First-principles data

Within PET-OMAD-S (machine-learned potential), ordered InAs₀.₅P₀.₅ in Imma is found to have a transverse speed of sound in a polycrystal of 2.197 km/s and an elastic Debye temperature of 262.9 K.